Q: What does r²SCAN give for Cu substituting for Co (site 3 of 4) in Ta3NbCo8 (space group P3m1) (1 in 24) (remark: doubtful)?
A: The net spin moment of the cell is 41.8 μB.

Q: What does PBEsol give for a neutral missing Cr atom (VCr) (site 2 of 2) in MgFeCr4O8 (space group Imm2) (28-atom simulation cell) (remark: doubtful: the smearing may have much effect on the result)?
A: The net spin moment of the cell is 11.71 μB.

Task: estimate the PBEsol+SOC result for a neutral Te-on-In antisite in KInTe2 (space group I4/mcm) (32-atom cell).
Answer: net spin moment of the cell 0.947 μB, largest spin moment on one atom 0.183 μB and largest orbital moment on one atom, in size 0.016 μB

Q: What does r2SCAN+rVV10 give for a Fe-for-Pt substitution (FePt) (next to 3 Ca, 3 In, 1 La and 4 Pt) in CaLaPt4In2 (space group P-6m2) (1 out of 16) (remark: doubtful)?
A: The net spin moment of the cell is 2.299 μB.

Q: What does r2SCAN+rVV10 give for a Sb-for-Se substitution (SbSe) in CsCrSe2 (space group R-3m) (1 out of 14)?
A: The net spin moment of the cell is 22 μB and the largest spin moment on one atom is 3.211 μB.

Q: What does PBEsol give for a Sr-for-K substitution (SrK) in KNaRu2O6 (space group C2/c) (1 out of 4) (remark: not the ground state; doubtful: two programs disagree under PBEsol)?
A: The net spin moment of the cell is 7 μB.

Task: estimate the r2SCAN+rVV10 result for a Sn-for-Ga substitution (Sn_Ga) (4-fold site) in Ga4VO8 (space group C2/m) (1 out of 8).
Answer: net spin moment of the cell 3 μB and largest spin moment on one atom 1.270 μB

Task: estimate the HSEsol result for a neutral Mn vacancy in SrCuMnSe3 (space group Cmcm) (36-atom cell).
Answer: net spin moment of the cell 17.07 μB and largest spin moment on one atom 4.364 μB